interstitial carbon near the interfaces of SiO2 on the polar basal faces of 4H-SiC, 3.3 Å into the amorphous SiO2 from interface 1, the Si face, (0001), of 4H-SiC against SiO2, bonded to 1 O + 1 Si at charge +2, bonded to 1 O + 2 Si at charge -2
functional: HSE06 hybrid DFT
remark: one site in one model; includes a wider rearrangement of the stack; this method missed its lab check; includes rebonding
vertical transition level for charge +1 to 0 above the VBM of 4H-SiC: 2.71 eV
Franck-Condon shift in the final state of the +1 → 0 charge transition: 2.18 eV
mass-weighted atomic displacement on charge capture or emission, ΔQ (+1/0): 8.4 amu^½ Å